Computed values

β-Si3N4, Nb_{Si}, net spin moment: 1 μB for charge 0, 2 μB for charge -1 by DD-r2SCAN (remark: such values missed their lab check) → structural relaxation energy of the q = 0 state from the atomic positions of the q = -1 state 0.85 eV, Huang–Rhys factor in charge state 0, starting from the geometry of charge state -1 18, ħΩ (charge 0, 0/-1 configuration coordinate) 39 meV, structural relaxation energy of the q = -1 state from the atomic positions of the q = 0 state 0.86 eV, Huang–Rhys factor in charge state -1, starting from the geometry of charge state 0 18, ħΩ (charge -1, 0/-1 configuration coordinate) 40 meV
the gas-phase dissociative electron attachment e⁻ + BCl3(OH2) → BCl3⁻ + H2O by PBE0-D3(BJ)//ωB97X-D3(BJ) (remark: not checked against measurements) → reaction threshold energy from thermochemistry at 0 K -0.36 eV
the gas-phase dissociation Mg(NEt2)(OH) → Mg(OH) + NEt2 by B2GP-PLYP-D3(BJ)//ωB97X-D3(BJ) (remark: not checked against measurements) → D_0 2.99 eV
4H-SiC (P63mc), interstitial C, net spin 1 μB at charge +1 and 2 μB at charge 0 by HSE06 + one-dimensional multiphonon theory (remark: the spin is unsure; other routes probably dominate; such values missed their lab check badly, and real capture can be far faster) → direct multiphonon electron capture cross-section at 300 K, charge state +1 2.6e-18 cm², direct multiphonon electron capture cross-section at 150 K, charge state +1 3e-18 cm², direct multiphonon electron capture cross-section at 450 K, charge state +1 4.1e-18 cm², direct multiphonon electron capture coefficient at 300 K for the defect in charge state +1 5.1e-11 cm³/s, activation energy of the electron capture cross-section near 300 K, charge state +1 0.01 eV
InGaZnO4 (amorphous, low density, 5.24 g/cm³), O atom (neighbours Ga at 1.83 Å (which has 4 O), Zn at 1.88 Å (3 O), Zn at 1.90 Å (3 O); 3.32 Å from the defect) at an O vacancy holding one H (charge +1; as H on metal; the missing O was bonded to 1 In and 2 Zn; nearest metals Zn at 1.8 Å, In at 2.2 Å, Zn at 2.9 Å, Ga at 3.1 Å and Ga at 3.2 Å) by HSE06 ΔSCF on r2SCAN geometries (remark: not checked against measurements; a learned potential made the glass; without the cell's charged background, about 0.2 eV higher per unit of positive charge) → ΔBE(O 1s) relative to the O mean in the defect-free film 0.94 eV
IrAl (CsCl prototype), Σ3 (111)[1-10] symmetric tilt grain boundary, Mn on Al site, area per solute atom of 0.62 nm² by r2SCAN (remark: not checked against measurements) → ΔE_seg for the lowest-energy segregation site, bulk IrAl substitutional reference (negative = attractive) -0.07 eV
interstitial O2 molecule in amorphous In-Ga-Zn oxide (In:Ga:Zn = 2:1:2), charge -1, as a superoxide ion, with O bonded to In at 2.40 Å, In at 2.61 Å, and O bonded to Zn at 2.00 Å by r2SCAN (remark: a learned potential made the glass) → r(O–O) 1.326 Å, harmonic wavenumber of the highest localised defect vibration (host immobilised) 1164 cm^-1, avg. Bader charge per atom of that O -0.39 e
amorphous In-Ga-Zn oxide (In:Ga:Zn = 1:2:1), O atom (bonded to 2 Ga and 1 Zn at 1.81 to 2.00 Å), defect-free, quenched sample 1 by LAK on r2SCAN geometries (remark: such values missed their lab check; a learned potential made the glass) → ¹⁷O C_Q 5.61 MHz
amorphous In-Ga-Zn-O (In:Ga:Zn = 5:1:6), O atom (of those within 4 Å) whose 1s level changes most at an O vacancy (charge +2) by LAK with a full core hole on r2SCAN geometries (remark: such values missed their lab check; a learned potential made the glass; some sites aren't minima in HSE06; some sites include a lasting rearrangement of the glass) → 16-site average of the O K-shell photoabsorption threshold E_th (0.25 Mb crossing, 1 eV smearing, calibrated to the experimental ZnO peak position) 531.17 eV, minimum O K-edge absorption onset over 16 sites (cross-section threshold 0.25 Mb, 1 eV broadening, calibrated to the measured ZnO peak) 530.26 eV, oxygen K-edge X-ray absorption threshold, highest of 16 sites, taken where the cross section reaches 0.25 Mb with 1 eV broadening and calibration against the measured peak of ZnO 532.05 eV, site-to-site variation in the oxygen K-edge onset (1σ, 16 sites) 0.52 eV, mean O K-edge centroid energy for 16 sites (528–548 eV window, 1 eV broadening, calibrated against the experimental ZnO peak) 538.29 eV, O K-edge NEXAFS centroid position over 528–548 eV, lowest among 16 sites, after broadening by 1 eV and aligning to the peak measured for ZnO 537.71 eV
a free-standing (001) film of 2 cation layers cut from polar orthorhombic (Pca21) HfO2, polar axis c, bare, faces named by its polarization as cut by one-shot HSE06 on r2SCAN+rVV10 orbitals and geometries (remark: not checked against measurements) → parent bulk phase energy with the monoclinic (P21/c) bulk set to zero 71.9 meV per cation
3R-MoS2, H_{S}, Wyckoff 3a site with 3 Mo neighbours, mean distance 2.40 Å, chemical potentials set to the elemental phases by rev-vdW-DF2 with HSE06 band edges (remark: not checked against measurements) → formation energy for E_F in the middle of the band gap 2.77 eV, preferred defect charge q with the electron chemical potential at mid-gap 0.00 e
hydrogen-passivated Si(111) surface with one H per outermost Si atom, O atom (in Cl2HMoO2; bonded to Mo, and to 2 Si of the surface) of reacted MoO2Cl2 (split into Cl2MoO (on H and Si) and O (on Si)), coverage = 0.87/nm2 by r2SCAN ΔSCF on r2SCAN+rVV10 geometries (remark: not checked against measurements; other products may be lower) → chemical shift ΔE_b of the oxygen 1s binding energy relative to oxygen bonded to molybdenum in MoO2Cl2 vapour -1.84 eV, initial-state contribution to the O 1s core-level shift relative to O bonded to Mo in gas-phase MoO2Cl2 -0.48 eV, final-state term of ΔBE(O 1s) vs. gas-phase MoO2Cl2 (reference O bonded to Mo) -1.36 eV
TiN (Fm-3m), under uniaxial tension along [111], all other stress components relaxed by r2SCAN (remark: past the first instability in r2SCAN) → tensile stress (true) at 32.5% extension 104.3 GPa, tensile stress (true) at 35% extension 107.5 GPa, tensile stress (true) at 37.5% extension 109.8 GPa, tensile stress (true) at 40% extension 111.5 GPa, tensile stress (true) at 42.5% extension 112.3 GPa, tensile stress (true) at 45% extension 111.6 GPa
amorphous In-Ga-Zn-O (In:Ga:Zn = 2:1:1), O atom (neighbours Zn at 2.00 Å (which has 4 O), Zn at 2.04 Å (4 O), In at 2.07 Å (4 O), In at 2.43 Å (5 O); 3.27 Å from the defect) at an O vacancy (charge +1; the missing O was bonded to 2 In and 2 Zn; nearest metals In at 2.1 Å, Zn at 2.2 Å, In at 2.3 Å, Zn at 2.5 Å and Zn at 3.5 Å) by r2SCAN (remark: a learned potential made the glass; it may ionize in a larger cell; this form is never the stable one in HSE06) → atomic s spin population ρ_s in the PAW sphere 0.005 electrons, spin-up minus spin-down p occupancy of the atom's PAW sphere 0.061 electrons
previously adsorbate-free (110) face of InP loaded with 0.7 HBr per square nanometer, reaction HBr(g) → HBr(surface, split or whole), simulation cell with a 1.47 nm² cross-section parallel to the surface by HSE06//r2SCAN+rVV10 (remark: r2SCAN+rVV10 missed its lab check on metals) → coverage-averaged reaction energy, 0 → this coverage -1.50 eV
rhombohedral BaTiO3 (R3m), C on Ti's site by DD-RSH-CAM → nearest-neighbor C-O distance (charge state -2) 1.33 Å, displacement of C from the lattice site in charge state -2 0.63 Å